DFT results

Compound  Space group  System  Method  Remark  Result
Al2GaRhSc3Sn2  Amm2, #38  (010) face, 17.9 Å thick  rev-vdW-DF2  doubtful: it includes the strain energy of another functional's geometry  surface energy 1.09 J/m2
Au2ScY2  P4/mbm, #127  (100) face, 11.9 Å thick  N12  doubtful: it includes the strain energy of another functional's geometry  surface energy 1.36 J/m2
BaCuZn2  R-3m, #166  C_i^{0}, 32-atom simulation cell  HSE06  -  density of states within about 0.4 eV of the Fermi level 0.462 states/eV per atom
Co5Mn4Pd  P4/mmm, #123  -  PBEsol  -  density of states within about 0.4 eV of the Fermi level 1.083 states/eV per atom; spin polarisation near the Fermi level 34.78 %; largest spin moment on one atom 2.698 μB